First-principles data

WAg3O3F3 in R3 by HSE => elastic stiffness constant C13 30.83 GPa, elastic stiffness constant C33 49.27 GPa, elastic stiffness constant C44 6.51 GPa, Poisson's ratio (Hill) 0.414, isotropic aggregate VP 2.840 km/s, transverse wave speed cT in a polycrystalline solid 1.090 km/s
Sn2HfSiO8 in I-4m2 by GGA-PBEsol => elastic stiffness constant C13 131.9 GPa, elastic stiffness constant C33 431.4 GPa, elastic stiffness constant C44 39.10 GPa, Poisson's ratio (Hill) 0.355, isotropic aggregate VP 6.331 km/s, transverse wave speed cT in a polycrystalline solid 2.997 km/s
AuNi5 in P4/mmm by GGA-PBEsol => elastic stiffness constant C13 185.5 GPa, elastic stiffness constant C33 243.4 GPa, elastic stiffness constant C44 114.8 GPa, maximum local spin moment 0.656 μB, Poisson's ratio (Hill) 0.336, isotropic aggregate VP 5.214 km/s
GaInS2 in R3m by rVV10 => elastic stiffness constant C13 14.10 GPa, elastic stiffness constant C33 39.78 GPa, elastic stiffness constant C44 10.21 GPa, Poisson's ratio (Hill) 0.269
Al4P2AsSb in I-4 by GGA-PBEsol => elastic stiffness constant C13 55.91 GPa, elastic stiffness constant C33 107.4 GPa, elastic stiffness constant C44 50.72 GPa, Poisson's ratio (Hill) 0.274, empirical Vickers hardness estimate 5.887 GPa, isotropic aggregate VP 6.157 km/s
AgCsTe in P6_3/mmc by GGA-PBEsol => elastic stiffness constant C13 11.08 GPa, elastic stiffness constant C33 32.02 GPa, elastic stiffness constant C44 11.92 GPa, Poisson's ratio (Hill) 0.264, isotropic aggregate VP 2.884 km/s, transverse wave speed cT in a polycrystalline solid 1.632 km/s
PtMo2W in P4/mmm by LDA => elastic stiffness constant C13 263.7 GPa, elastic stiffness constant C33 409.9 GPa, elastic stiffness constant C44 201.8 GPa, Poisson's ratio (Hill) 0.312, isotropic aggregate VP 5.581 km/s, transverse wave speed cT in a polycrystalline solid 2.917 km/s
Al2CTe in I-42d by GGA-PBEsol => elastic stiffness constant C13 77.65 GPa, elastic stiffness constant C33 123.1 GPa, elastic stiffness constant C44 80.06 GPa, Poisson's ratio (Hill) 0.264, isotropic aggregate VP 6.162 km/s, transverse wave speed cT in a polycrystalline solid 3.491 km/s
RhIr in P-6m2 by r²SCAN => elastic stiffness constant C13 224.5 GPa, elastic stiffness constant C33 552.6 GPa, elastic stiffness constant C44 89.28 GPa, Poisson's ratio (Hill) 0.324, isotropic aggregate VP 5.382 km/s, transverse wave speed cT in a polycrystalline solid 2.744 km/s
CsInTe2 in I-4m2 by GGA-PBEsol => elastic stiffness constant C13 15.26 GPa, elastic stiffness constant C33 31.74 GPa, elastic stiffness constant C44 13.13 GPa, Poisson's ratio (Hill) 0.270, isotropic aggregate VP 2.700 km/s, transverse wave speed cT in a polycrystalline solid 1.515 km/s
MgLa2ZrO6 in R3 by GGA-PBEsol => elastic stiffness constant C13 56.72 GPa, elastic stiffness constant C33 122.9 GPa, elastic stiffness constant C44 69.66 GPa, Poisson's ratio (Hill) 0.249, isotropic aggregate VP 5.705 km/s, transverse wave speed cT in a polycrystalline solid 3.300 km/s
RbKCa2P2 in P4mm by GGA-PBEsol => elastic stiffness constant C13 18.49 GPa, elastic stiffness constant C33 42.00 GPa, elastic stiffness constant C44 5.65 GPa, Poisson's ratio (Hill) 0.307, isotropic aggregate VP 4.151 km/s, transverse wave speed cT in a polycrystalline solid 2.192 km/s
GaZn2V in P4/mmm by HSE => elastic stiffness constant C13 72.61 GPa, elastic stiffness constant C33 229.3 GPa, elastic stiffness constant C44 89.13 GPa, Poisson's ratio (Hill) 0.232, isotropic aggregate VP 5.652 km/s, transverse wave speed cT in a polycrystalline solid 3.341 km/s
Al5P3Sb2 in I-4m2 by GGA-PBEsol => elastic stiffness constant C13 53.79 GPa, elastic stiffness constant C33 102.0 GPa, elastic stiffness constant C44 46.34 GPa, Poisson's ratio (Hill) 0.278, empirical Vickers hardness estimate 5.581 GPa, isotropic aggregate VP 6.031 km/s
La2PTe in R-3m by HSE => elastic stiffness constant C13 50.55 GPa, elastic stiffness constant C33 103.6 GPa, elastic stiffness constant C44 54.64 GPa, Poisson's ratio (Hill) 0.258, isotropic aggregate VP 4.475 km/s, transverse wave speed cT in a polycrystalline solid 2.556 km/s
AuZr2Hf in P4/mmm by GGA-PBEsol => elastic stiffness constant C13 110.1 GPa, elastic stiffness constant C33 157.7 GPa, elastic stiffness constant C44 78.98 GPa, Poisson's ratio (Hill) 0.322, isotropic aggregate VP 4.129 km/s, transverse wave speed cT in a polycrystalline solid 2.116 km/s
VWSi2 in P-6m2 by GGA-PBEsol => elastic stiffness constant C13 193.6 GPa, elastic stiffness constant C33 348.5 GPa, elastic stiffness constant C44 165.8 GPa, directionally averaged bare plasma frequency 4.642 eV, in-plane Drude plasma frequency 4.752 eV, intraband plasma frequency ωp (E ∥ c) 4.415 eV
AgCuHf in I4mm by GGA-PBEsol => elastic stiffness constant C13 121.3 GPa, elastic stiffness constant C33 202.1 GPa, elastic stiffness constant C44 63.53 GPa, directionally averaged bare plasma frequency 3.080 eV, in-plane Drude plasma frequency 3.381 eV, intraband plasma frequency ωp (E ∥ c) 2.368 eV
Ga2ScLa in P4/mmm by GGA-PBEsol => elastic stiffness constant C13 54.02 GPa, elastic stiffness constant C33 116.7 GPa, elastic stiffness constant C44 56.30 GPa, directionally averaged bare plasma frequency 3.727 eV, in-plane Drude plasma frequency 4.088 eV, intraband plasma frequency ωp (E ∥ c) 2.874 eV
GaMoTa in I4mm by GGA-PBEsol => elastic stiffness constant C13 135.4 GPa, elastic stiffness constant C33 357.1 GPa, elastic stiffness constant C44 100.2 GPa, directionally averaged bare plasma frequency 3.133 eV, in-plane Drude plasma frequency 2.875 eV, intraband plasma frequency ωp (E ∥ c) 3.595 eV
CaNa2S2 in P-3m1 by rev-vdW-DF2 => elastic stiffness constant C13 25.37 GPa, elastic stiffness constant C33 61.46 GPa, elastic stiffness constant C44 28.24 GPa, Poisson's ratio (Hill) 0.253, isotropic aggregate VP 5.737 km/s, transverse wave speed cT in a polycrystalline solid 3.300 km/s
ScRbSe2 in R-3m by vdW-DF => elastic stiffness constant C13 22.40 GPa, elastic stiffness constant C33 76.63 GPa, elastic stiffness constant C44 25.63 GPa, Poisson's ratio (Hill) 0.239, isotropic aggregate VP 4.239 km/s, transverse wave speed cT in a polycrystalline solid 2.482 km/s
PdSi in P4/nmm by GGA-PBEsol => elastic stiffness constant C13 126.3 GPa, elastic stiffness constant C33 352.3 GPa, elastic stiffness constant C44 86.75 GPa, Poisson's ratio (Hill) 0.355
In4Al2AsP5 in P3m1 by GGA-PBEsol => elastic stiffness constant C13 39.64 GPa, elastic stiffness constant C33 134.3 GPa, elastic stiffness constant C44 29.86 GPa, Poisson's ratio (Hill) 0.289, empirical Vickers hardness estimate 5.210 GPa, isotropic aggregate VP 5.221 km/s